According to GGA-PBEsol, the molybdenum self-interstitial (Mo(i)) in molybdenum disilicide (MoSi2) (No. 139) (remark: the same calculation in r2SCAN missed its lab check on diffusion in compounds; its lowest form is Mo on Si's site plus Si interstitial; a lower path may exist; may not be converged with the cell's size) has an activation energy of diffusion, formation plus migration (in the basal plane, stoichiometric crystal at 300 °C) of 9.79 eV and an activation energy of diffusion, formation plus migration (along c, stoichiometric crystal at 300 °C) of 11.07 eV.